Crystal	Space group	System	Functional	Result
monoclinic HfTa2TiO8 (hafnium tantalum titanium oxide)	No. 10	-	r²SCAN	smallest first-neighbour distance of hafnium 2.057 angstrom; longest center-to-vertex distance in the Hf coordination polyhedron 2.093 angstrom
SrTlO6Cl	P312	-	PBEsol	CBM effective mass 0.44 m0
Au6Ge5	C2/m	-	HSEsol	computed band gap 0.00 eV
tetragonal Ga7N2P5	No. 119	under uniaxial strain of +0.75% in the [001] direction	r²SCAN	mean lateral strain ε_lat -0.228 %